DFT results

With hybrid DFT (HSE06), we obtain for the Sc–N complex (Sc_Zr–N_O) in m-zirconium(IV) oxide (charge +1, spin 1/2, on the O site with 3 Zr at a mean 2.09 Å, about C1 symmetry, nucleus: Zr with 6 O at 2.06 to 2.27 Å and 1 N at 2.25 Å, 2.25 Å from the atom with the most spin) (remark: the isotropic part is numerically unsure by about 3 MHz; the isotropic part lacks core polarization) a principal ⁹¹Zr hyperfine value (smallest in size) of 10.1 MHz, a principal ⁹¹Zr hyperfine value (middle in size) of 11.0 MHz and a principal ⁹¹Zr hyperfine value (largest in size) of 13.0 MHz.

With DD-PBE0, we obtain for the F dopant at the O site of amorphous Ga-Zn-O with cation ratio Ga:Zn = 5:1 (for EF at the conduction band minimum and ½F₂ and ½O₂ reservoirs, at the oxygen site formerly bound to gallium at 1.85, 1.85 and 1.89 Å) (remark: a learned potential made the glass; not checked against measurements; one site in one model; it settled at another place or with other bonds) a formation energy (charge +1) of 1.05 eV.

Calculations on C on Al's site next to a vacancy of Al in alpha-Al2O3 in R-3c (charge +2, C1 but nearly C3 symmetry) with RPBE at r2SCAN's lattice (remark: the ground state's spin is unsure) yield a mean distance from C to 3 O neighbours (for the defect's C) of 1.296 Å.

Calculations on one impact of a neutral 25 eV He atom on rearranged amorphous Si₃N₄ with NH₂ and NH groups (θ = 0° from the surface normal, impact parameter b = 1.12 Å (N, depth 4.2 Å) and 0.41 Å (Si, depth 5.2 Å), T_slab = 0 K, depth = 0 at the topmost host atom, negative above) with r2SCAN molecular dynamics (remark: the pseudopotentials make the closest collision's repulsion too low; one trajectory, not a mean; a learned potential made the glass) yield a depth of the projectile (at 11.7 fs) of 3.04 Å, a depth of the projectile (at 13.7 fs) of 3.68 Å, a depth of the projectile (at 17 fs) of 4.48 Å, a depth of the projectile (at 21.9 fs) of 4.32 Å, a depth of the projectile (at 31.2 fs) of 2.61 Å and a depth of the projectile (at 44 fs) of 0.76 Å.

Calculations on the reaction Sr(TMEDA)* + 2 F* → Sr vacancy + SrF2(TMEDA)(g) (TMEDA = tetramethylethylenediamine) at a top Sr atom (originally bonded to 7 F) on SrF2(111) (1.29 nm² cell) with r2SCAN+rVV10 (remark: not checked against measurements) yield a desorption energy of the etch product of 6.24 eV.

Calculations on an In atom (bonded to 5 O; to 6 O without the defect; 2.23 Å from the defect) at an O vacancy (charge +2; the missing O was bonded to 4 In; nearest metals In at 2.2 Å, In at 2.2 Å, In at 2.4 Å, In at 2.4 Å and In at 3.0 Å) in amorphous In-Zn oxide (In:Zn = 5:1) with LAK on r2SCAN geometries (remark: such values missed their lab check, which had only other elements; a learned potential made the glass) yield a quadrupole coupling C_Q of ¹¹⁵In of -260 MHz.

Calculations on HF-adsorbed hydroxylated β-Ga₂O₃(010) (2.9 HF/nm² on a surface with 5.8 terminal and 5.8 bridging OH/nm²) (cell area 1.37 nm²) with r2SCAN+rVV10 (remark: the starting surface has a lower form) yield a mean Bader charge before the modification (surface Ga bonded to 1 F of the added atoms) of 2.00 e, a mean Bader charge after the modification (surface Ga bonded to 1 F of the added atoms) of 2.08 e, a mean length of the intact back bonds to O before the modification (surface Ga bonded to 1 F of the added atoms) of 1.939 Å and a mean length of the intact back bonds to O after the modification (surface Ga bonded to 1 F of the added atoms) of 1.964 Å.

With rev-vdW-DF2//r2SCAN+rVV10, we obtain for the etch step (*Si)(*SiH)2SiH + I(g) → (*Si)(*SiH)2Si• + HI(g) (I• taking H) on Si(110):H (1 H per top Si) (in-plane cell area of 1.25 nm²) (remark: r2SCAN+rVV10 missed its lab check on barriers; a barrierless path may exist; no saddle was found; semilocal DFT tends to lower or remove radicals' barriers) an activation barrier (from the adsorbed state) of 0.63 eV.

With RPBE, we obtain for an ordered alloy with In on 1 of 16 W sites in W in Im-3m (neutral W15In cell of symmetry Pm-3m, in tension along [100], other stresses relaxed) a true tensile stress (at 15% tensile strain) of 20.3 GPa, a true tensile stress (at 16.4% tensile strain) of 20.4 GPa, a true tensile stress (at 17.5% tensile strain) of 20.4 GPa, a true tensile stress (at 18.8% tensile strain) of 19.8 GPa and a true tensile stress (at 20% tensile strain) of 17.6 GPa.

With DFT (r2SCAN), we obtain for cadmium(II) telluride (CdTe) in No. 216 (under [211] uniaxial tensile stress) a transverse strain (along [01-1], at 1% tensile strain) of -0.4 %, a transverse strain (along [01-1], at 2.5% tensile strain) of -1.1 %, a transverse strain (along [01-1], at 5% tensile strain) of -2.0 %, a transverse strain (along [01-1], at 7.5% tensile strain) of -2.8 %, a transverse strain (along [01-1], at 10% tensile strain) of -3.6 % and a transverse strain (along [01-1], at 12.5% tensile strain) of -4.2 %.

With RPBE on r2SCAN geometries, we obtain for Mg at an W site in a-Ta₄₀W₃₅Si₂₅ (averaged over sites) (remark: not checked against measurements; a learned potential made the glass; only 2 sites gave a value) a substitution energy (against bulk Mg and bulk W) of 0.79 eV.

With DD-PBE0 on HSE06 geometries, we obtain for Al on Y's site next to interstitial H in cubic Y2O3 in Ia-3 (charge 0, spin 1/2, on the Y site with 6 O at a mean 2.28 Å, about C1 symmetry, nucleus: O with 4 Y at 2.24 to 2.30 Å and 1 H at 2.45 Å, 2.45 Å from the atom with the most spin) (remark: this charge is never the stable one) an isotropic ¹⁷O hyperfine coupling a of -8.82 MHz, an axial ¹⁷O hyperfine coupling b (A∥ = a + 2b) of -5.19 MHz, a quadrupole coupling eQVzz/h of ¹⁷O of 1.01 MHz and a net spin on the atom (in its Voronoi cell) of 0.028 electrons.

With r2SCAN+rVV10//rev-vdW-DF2, we obtain for the reaction SiH3N(CH3)2* → N(CH3)2* + SiH3* on Si-terminated C54-TiSi2(111) precovered with 17.6 Ti per nm² (1.36 nm² cell) (remark: the same calculation in rev-vdW-DF2 missed its lab check on clean surfaces' barriers; the program warned about an electronic state; the clean surface's value is doubtful) an energy of the transition state less that on the clean surface, both relative to the gas of -1.91 eV.

With hybrid DFT (HSE06), we obtain for the Y–Al complex (Y_Hf–Al_Si) in hafnium(IV) silicate (HfSiO₄) in No. 141 (charge -1, spin 1/2, about Cs symmetry, nucleus: Si with 4 O at 1.62 to 1.63 Å, 3.49 Å from the atom with the most spin, mean of 2 alike) (remark: the isotropic part lacks core polarization) an isotropic ²⁹Si hyperfine coupling a of 1.21 MHz and an axial ²⁹Si hyperfine coupling b (A∥ = a + 2b) of -0.33 MHz.

With LAK with a full core hole on r2SCAN geometries, we obtain for an O atom (neighbours Ga at 1.86 Å (which has 4 O), Zn at 1.95 Å (4 O), Zn at 1.95 Å (4 O)) in non-crystalline In–Ga–Zn oxide with [In]:[Ga]:[Zn] = 1:1:4 (no defects, quench #5, broadening = 1 eV, energy calibrated to expt. ZnO peak) (remark: such values missed their lab check; a learned potential made the glass) an onset of the O K-edge absorption (where the cross-section reaches 0.25 Mb) of 531.98 eV, a centroid of the O K-edge absorption (over 528 to 548 eV) of 538.42 eV, a peak energy of the O K-edge absorption (1st of 2 peaks) of 534.5 eV and a peak energy of the O K-edge absorption (2nd of 2 peaks) of 536.5 eV.

Calculations on the reaction Al(CH3)2Cl* → Al(CH3)Cl* + CH3* on Al/Sc-terminated Al3Sc(111) precovered with 2.5 (MeCp) per nm² (2.03 nm² cell) with rev-vdW-DF2 (remark: this method missed its lab check on clean surfaces' barriers; the surface itself rearranges; the layer rearranges into a higher form than its reference, and a lower one may exist; may include a further rebuilding of the surface; any barrier to entering the layer is left out) yield an energy of the transition state relative to the gas-phase reactant of -0.33 eV.